First-principles data

r²SCAN molecular dynamics run on AlN(0001), with three F for every four top Al atoms, recoil ejection of AlF from the surface, kick along the outward normal to the group AlF as a whole with ligands that it shared with its neighbours, which has 3 Al-N, 1 Al-F and 1 F-Al bonds to the surface and whose Al lies 1.69 Å below the highest atom, 1.00 nm² cell at 0 K, one trajectory after a recoil of 13.12 eV, the departing fragment being the kicked atoms with any ligands that hung on them, less any that have broken away finished: rise of the departing fragment (at 7.43 fs) = 0.54 Å, rise of the departing fragment (at 15.93 fs) = 1.06 Å, rise of the departing fragment (at 26.05 fs) = 1.56 Å, rise of the departing fragment (at 38.9 fs) = 2.02 Å, rise of the departing fragment (at 60.97 fs) = 2.52 Å, rise of the departing fragment (at 90.71 fs) = 3.04 Å
r²SCAN molecular dynamics run on fluorinated m-HfO2(001) (7.6 bridging F nm⁻²), recoil ejection of HfF2 from the surface, kick along the outward normal to the group HfF2 as a whole with ligands that it shared with its neighbours, which has 4 Hf-O and 2 F-Hf bonds to the surface and whose Hf lies 1.13 Å below the highest atom, 1.06 nm² cell at 0 K, one trajectory after a recoil of 15.49 eV, the departing fragment being the kicked atoms with any ligands that hung on them, less any that have broken away (remark: may be off, as the trajectory didn't conserve energy well) finished: rise of the departing fragment (at 15.17 fs) = 0.55 Å, rise of the departing fragment (at 31.34 fs) = 1.06 Å, rise of the departing fragment (at 49.08 fs) = 1.55 Å, rise of the departing fragment (at 70.08 fs) = 2.06 Å, rise of the departing fragment (at 94.08 fs) = 2.51 Å, rise of the departing fragment (at 127.39 fs) = 3.01 Å